Computed values

CdEu3O in Pm-3m by r2SCAN+rVV10 → R at λ = 450 nm 41 %, R at λ = 550 nm 41 %, R at λ = 633 nm 40 %, R at λ = 650 nm 40 %
CuFeGaTi in F-43m by r²SCAN → R at λ = 450 nm 49 %, R at λ = 550 nm 46 %, R at λ = 633 nm 44 %, R at λ = 650 nm 45 %
CaGe3La in Cmcm by r²SCAN → R at λ = 450 nm 44 %, R at λ = 550 nm 44 %, R at λ = 633 nm 47 %, R at λ = 650 nm 49 %
In5Ir2Zr4 in P2/m by r²SCAN → R at λ = 450 nm 51 %, R at λ = 550 nm 54 %, R at λ = 633 nm 55 %, R at λ = 650 nm 56 %
V5MnRu4 in P4/mmm by r²SCAN → R at λ = 450 nm 60 %, R at λ = 550 nm 57 %, R at λ = 633 nm 58 %, R at λ = 650 nm 58 %
In3S8Sc3Ti in R-3m by r²SCAN → R at λ = 450 nm 33 %, R at λ = 550 nm 29 %, R at λ = 633 nm 33 %, R at λ = 650 nm 33 %
Ir2La3Sn7 in Cmmm by r²SCAN → R at λ = 450 nm 49 %, R at λ = 550 nm 55 %, R at λ = 633 nm 55 %, R at λ = 650 nm 54 %
Mg5MoRh6 in Immm by r²SCAN → R at λ = 450 nm 62 %, R at λ = 550 nm 60 %, R at λ = 633 nm 58 %, R at λ = 650 nm 58 %
CoSn-type iron monostannide by r²SCAN → R at λ = 450 nm 48 %, R at λ = 550 nm 53 %, R at λ = 633 nm 56 %, R at λ = 650 nm 57 %
MgIr2Ge in Fm-3m by r²SCAN → R at λ = 450 nm 47 %, R at λ = 550 nm 47 %, R at λ = 633 nm 51 %, R at λ = 650 nm 52 %
MoNb14Rh in P4/mmm by r²SCAN → R at λ = 450 nm 59 %, R at λ = 550 nm 63 %, R at λ = 633 nm 64 %, R at λ = 650 nm 65 %
BaAgIn3 in Cmcm by r²SCAN → R at λ = 450 nm 56 %, R at λ = 550 nm 52 %, R at λ = 633 nm 57 %, R at λ = 650 nm 58 %
InOY3 in P63/mmc by r²SCAN → R at λ = 450 nm 40 %, R at λ = 550 nm 42 %, R at λ = 633 nm 44 %, R at λ = 650 nm 44 %
Nb3W5 in Im-3m by r²SCAN → R at λ = 450 nm 53 %, R at λ = 550 nm 54 %, R at λ = 633 nm 60 %, R at λ = 650 nm 61 %
PdTe in R3m by r²SCAN → R at λ = 450 nm 59 %, R at λ = 550 nm 60 %, R at λ = 633 nm 60 %, R at λ = 650 nm 60 %
CuP2Ti in P4/nmm by r²SCAN → R at λ = 450 nm 50 %, R at λ = 550 nm 55 %, R at λ = 633 nm 55 %, R at λ = 650 nm 55 %